Calculated properties

Intact adsorbed BCl3 on TMS-functionalized α-cristobalite SiO₂(101) with 2.4 O-TMS and 2.4 OH per nm² (at a coverage of 0.61/nm²) was studied in r2SCAN on r2SCAN+rVV10 geometries (remark: one of several forms of this termination; at best metastable, as a reacted form is lower), where its change in the vacuum energy level from the adsorbate-free to the adsorbate-covered surface equals 0.52 eV.
Within r2SCAN on r2SCAN+rVV10 geometries, intact adsorbed Zr(NEtMe)4 on bare α-Al₂O₃ (0001) substrate (at a coverage of 0.73/nm²) is found to have a change in the vacuum energy level from the adsorbate-free to the adsorbate-covered surface of -0.73 eV.